Calculated properties

elementary step MoCl4(ads) + H(ads) → MoCl3(ads) + HCl(ads) on tetragonal MoSi2(112) (Si termination) precovered with 7.3 H nm⁻², in-plane cell area 1.24 nm²
functional: harmonic transition-state theory on optB88-vdW//rev-vdW-DF2
remark: the same calculation in rev-vdW-DF2 missed its lab check on clean surfaces' barriers; the barrier may be too high, as the path starts above the reactants' lowest state; the surface itself rearranges; the layer rearranges into a higher form than its reference, and a lower one may exist; the barrier may be too low, as DFT didn't follow the whole path; only an estimate, as no saddle converged; may be too fast, as any rise to the separated fragments isn't counted
lg(kf/s⁻¹) at 200 °C, site-normalised, unit coverages: -1.2
lg(kf/s⁻¹) at 300 °C, site-normalised, unit coverages: 1.4
lg(kf/s⁻¹) at 400 °C, site-normalised, unit coverages: 3.3

N2O* → N2* + O* on acac-precovered Ir(111) (3.1 acac/nm²), 1.61 nm² cell, acac: acetylacetonate
functional: harmonic transition-state theory on rev-vdW-DF2
remark: this method missed its lab check on clean surfaces' barriers; an adsorbed state may be short-lived; the layer has a lower arrangement that the search missed; the search may have missed a lower arrangement of the layer
base-10 logarithm of the forward reaction rate constant in s⁻¹ at 200 °C: 12.8
base-10 logarithm of the forward reaction rate constant in s⁻¹ at 300 °C: 12.9
base-10 logarithm of the forward reaction rate constant in s⁻¹ at 400 °C: 12.9

reaction dmap* → CH3N(CH3)CH2C(CH3)O* + H* on Al-terminated NiAl(100), dmap: 1-dimethylamino-2-propoxide
functional: harmonic transition-state theory on optB88-vdW//rev-vdW-DF2
remark: the same calculation in rev-vdW-DF2 missed its lab check on barriers; the barrier may be too low, as DFT didn't follow the whole path
base-10 logarithm of the forward reaction rate constant in s⁻¹ at 200 °C: 5.1
base-10 logarithm of the forward reaction rate constant in s⁻¹ at 300 °C: 6.5
base-10 logarithm of the forward reaction rate constant in s⁻¹ at 400 °C: 7.5
log10 of the reverse reaction rate per site in s⁻¹ at unit coverages and 300 °C: 2.2

the reaction AlH(N(CH3)2)2* → Al(N(CH3)2)2* + H* on Al-terminated Ni2Al3(10-11)
functional: harmonic transition-state theory on rev-vdW-DF2
remark: this method missed its lab check on barriers
base-10 logarithm of the forward reaction rate constant in s⁻¹ at 200 °C: 2.7
base-10 logarithm of the forward reaction rate constant in s⁻¹ at 300 °C: 4.6
base-10 logarithm of the forward reaction rate constant in s⁻¹ at 400 °C: 5.9
log10 of the reverse reaction rate per site in s⁻¹ at unit coverages and 300 °C: 7.3
log10 of the reaction probability per incident gas molecule at 300 °C: 0.0